zinc-blende GaP (F-43m), Os on Ga's site, charge 0, spin 1/2, about C3v symmetry, nucleus: P with 4 Ga at 2.36 Å, 5.88 Å from the atom with the most spin, mean of 3 alike
functional: DD-PBE0 on HSE06 geometries
remark: the isotropic part lacks core polarization
isotropic ³¹P hyperfine coupling constant: 46.7 MHz
³¹P anisotropic hyperfine coupling constant b (A∥ = a + 2b): 3.60 MHz